{"formula": "TiB2", "sg": "P6/mmm", "case": "V_B–O complex, O adjacent to 1 B", "xc": "DFT (r2SCAN)", "shortest O-B distance [Å]": 1.39, "distance of O from the nearest ideal B site (a vacated one) [Å]": 0.64}